Within r²SCAN+rVV10, the reaction Mo(CO)6 → Mo(CO)5* + CO at a full inhibitor layer of methanethiol (bound by MeSH + OH* → CH3S* + H2O; 4.5 per nm²) on amorphous Al2O3 surface bearing 7.2 OH groups per nm² (slab cell with a surface area of 1.11 nm²) (remark: not checked against measurements; one patch of a glass that a learned potential made; the slab has a lower form) is found to have a reaction energy (from the separated reactants to the adsorbed products) of 1.29 eV and a reaction energy (from the separated reactants to the separated products) of 1.45 eV.

Within r²SCAN+rVV10, wz-Ga0.75Sc0.25N with a cation-site In concentration of 16.7% (stress-free, Ga28Sc12In8N48 SQS supercell, one configuration) (remark: not checked against measurements) is found to have a static permittivity perpendicular to c (at fixed strain) of 10.73 and a static permittivity along c (at fixed strain) of 12.78.

CH3N(C)CH3(ads) → CH3N(C)CH2(ads) + H(ads) on the W(110) surface was studied in r²SCAN+rVV10//rev-vdW-DF2 (remark: not checked against measurements), where its reaction energy (each species adsorbed separately) equals -0.45 eV.

Within HSE06 on r²SCAN geometries, a Zn atom (neighbours O at 1.97, 2.01 and 2.01 Å; H at 1.80 Å; nearest metal Ga at 2.78 Å; 1.8 Å from the defect) at an O vacancy holding one H (charge +1; as H on metal; the missing O was bonded to 1 In, 1 Ga and 1 Zn; nearest metals Ga at 1.8 Å, Zn at 1.9 Å, In at 2.2 Å, Zn at 3.2 Å and Ga at 3.2 Å) in a-InGaZnO4 (cooling rate 270 K/ps) (remark: such values missed their lab check; a learned potential made the glass) is found to have a quadrupole coupling C_Q of ⁶⁷Zn of -20.8 MHz and a field-gradient asymmetry η of 0.70.

SrTiO3 (perovskite, 8 f.u. cell, 1 Ta in place of Ti, 1 N in place of O) (most stable configuration found, fully relaxed, P1 symmetry, pseudocubic a ≤ b ≤ c) was studied in LDA (remark: not checked against measurements; the cell is polar, so this may be a frozen ferroelectric's response; omits the quantum motion that keeps real SrTiO3 non-polar; includes local shifts around the defects), where its ionic polarization from formal charges equals 7.8 μC/cm².

a rutile-type TiO2–GeO2 superlattice with (100) interfaces (2 and 1 cation planes in turn, stress-free, space group Pnnm, the ideal rutile cell's axes) was studied in LDA (remark: not checked against measurements), where its lattice constant a equals 4.511 Å, its lattice constant b equals 4.508 Å, its lattice constant c equals 2.894 Å and its volume per formula unit equals 29.42 Å³.

the gas-phase dissociative electron attachment e⁻ + SiCl2(OSiH3) → SiCl(OSiH3)⁻ + Cl was studied in ωB97M-V//ωB97X-D3(BJ) (remark: not checked against measurements), where its thermochemical threshold energy at 0 K equals 2.04 eV.

One N2 molecule in amorphous Si:H at 10 at.% H concentration (cell composition H12Si108) (guest in the most stable position of one cell, its centre 2.22 Å from the nearest atom of the empty glass, nearest guest–host pair N–H at 2.42 Å) was studied in PBE0-D3(BJ) on r²SCAN+rVV10 geometries (remark: not checked against measurements; a learned potential made the glass; for the intact gas, which may also react with the glass), where its solution energy (from the free gas, negative if bound) equals 0.11 eV.

Within rev-vdW-DF2//r²SCAN+rVV10, GaCl3 on a clean silicon (100) surface, p(2×2) reconstruction with asymmetric (buckled) dimers (coverage 0.85 per nm², reacted: split into Ga (on Si) and 3 × Cl (on Si), 3 Ga-Cl bonds opened) (remark: the same calculation in r2SCAN+rVV10 missed its lab check; counts from the monomer, though the vapour can be largely dimers; other products may be lower) is found to have a reactive adsorption energy from the gas (negative if exothermic) of -3.73 eV.

the extrinsic stacking fault on (1 1 1) with displacement vector 1/6[1 1 -2] on each of two planes in fcc Au was studied in r²SCAN, where its excess volume per area equals 0.05 Å and its shortest Au-Au distance equals 2.92 Å.

Within r²SCAN+rVV10, β-Si3N4(0001) (6.0 OH/nm², 6.0 NH/nm²) after Cl substitution of 4.0 OH/nm² (A = 1.50 nm² per surface cell) (remark: the starting surface has a lower form) is found to have a highest occupied level of the slab's upper half (relative to vacuum) of -6.48 eV and a lowest unoccupied level of the slab's upper half (relative to vacuum) of -1.16 eV.

Within r²SCAN, the 18 Ga atoms in amorphous oxide with a metal composition of In:Ga:Zn = 1:1:2 (defect-free, melt-quenched sample 5) (remark: such values missed their lab check; a learned potential made the glass) is found to have a mean size of the quadrupole coupling C_Q of ⁷¹Ga (over all) of 13.4 MHz and a mean size of the quadrupole coupling C_Q of ⁷¹Ga (over the 17 bonded to 4 O) of 13.0 MHz.

Within PBE0-D3(BJ)//ωB97X-D3(BJ), vapor-phase NiF(OH) splitting into neutral NiF and OH fragments (remark: not checked against measurements) is found to have a bond dissociation energy at 0 K of 4.15 eV.

The reaction O-Hf(C5H5)(NMe2)2* → O-Hf(C5H5)(NMeCH2)* + HNMe2 (hydrogen transfer between ligands; following O-H* + HfCp(NMe2)3 → O-Hf(C5H5)(NMe2)2* + HNMe2; the grafted Hf is bonded to one O of the surface) on α-cristobalite SiO2(101) with 4.9 single silanols per nm² (1.63 nm² cell) was studied in transition-state theory on ωB97M-V//r²SCAN+rVV10 (remark: not checked against measurements), where its log10 of the rate constant of crossing the barrier in s⁻¹ (100 °C) equals -8.3, its log10 of the rate constant of crossing the barrier in s⁻¹ (200 °C) equals -3.8, its log10 of the rate constant of crossing the barrier in s⁻¹ (300 °C) equals -0.9 and its log10 of the rate constant of crossing the barrier in s⁻¹ (400 °C) equals 1.2.

Within r²SCAN+rVV10, atomic N adsorbed on 4H-SiC(0001), with one OH on each top Si atom (coverage 1.02 per nm²) (remark: an idealized termination; at best metastable, as a reacted form is lower in r2SCAN+rVV10) is found to have a deformation energy of the surface of 0.00 eV, an interaction energy of the deformed adsorbate and surface of -0.08 eV, a nonlocal dispersion term of the adsorption energy of -0.05 eV and a zero-point energy change on adsorption of 0.01 eV.

wurtzite Al0.75Sc0.25N doped with O (6.25% of anion sites), charge-compensated by cation vacancies (2.08% of cation sites) ((0001) film, -2% biaxial strain, one Al35Sc12N45O3 SQS) was studied in HSE06 on r²SCAN+rVV10 geometries (remark: this method missed its lab check), where its calculated band gap (counting any defect levels) equals 4.66 eV.